Formula & Space group & System & Method & Remark & Surface energy σ [J/m²] \\
\hline
Nb3Cu & P4/nmm & (103) surface & r²SCAN & - & 2.33 \\
barium indium oxide (2 1 1) & Ima2 & - & r²SCAN & - & 1.03 \\
Ca2AlTaO6 & P21/c & (10-1) surface & r²SCAN & - & 1.57 \\
Cu4Se5S & Pmmn & (101) surface & r²SCAN & - & 0.34 \\
SrSnGeO$_{5}$ (1 1 0) & P-1 & - & r2SCAN+rVV10 & - & 0.88 \\
LiSrAs (2 1 0) & Pnma & - & r²SCAN & - & 0.71 \\
CuAgZn$_{2}$ (1 0 2) & P4/mmm & - & r²SCAN & - & 1.14 \\
Sc$_{3}$MgAu$_{4}$ (10-10) & R-3m & - & r²SCAN & - & 1.30 \\
Mg$_{2}$CdSe$_{3}$ (1 0 1) & Cc & - & r2SCAN+rVV10 & - & 0.58 \\
perovskite calcium hafnium sulfide (1 0 0) & - & - & r2SCAN+rVV10 & - & 0.88 \\
Ag$_{2}$GeTe$_{2}$S (1 1 0) & Cmc2$_{1}$ & - & r2SCAN+rVV10 & - & 0.33 \\
Ag$_{2}$HgGeS$_{4}$ (1 1 0) & Pna2$_{1}$ & - & r²SCAN & perhaps lowered by a distortion & 0.31 \\
Cu$_{2}$InS$_{3}$ (1 0 0) & Fdd2 & - & r2SCAN+rVV10 & - & 0.70 \\
PbZr2O2 & I4/mmm & (001) surface & r²SCAN & - & 1.18 \\
Fe$_{8}$Al$_{2}$Ge (2 0 -1) & C2/m & - & r²SCAN & - & 1.88 \\
lithium nickel vanadate (2 1 0) & P4$_{1}$22 & - & r2SCAN+U & - & 1.07 \\